Calculated properties

At the PBEsol level, migration of tin in the plane of the coincidence interface between Ir(111) and the Ti-terminated (111) face of TiN (periodic interface cell with 16:13 surface cells, 13.9° between the lattices, TiN strain 0.8% × 0.8%) (remark: the same calculation in r2SCAN missed its lab check; an idealized interface; metastable, as the host can rebuild around the defect) shows an E_seg relative to the most stable bulk Ir site (negative = bound) of -0.38 eV.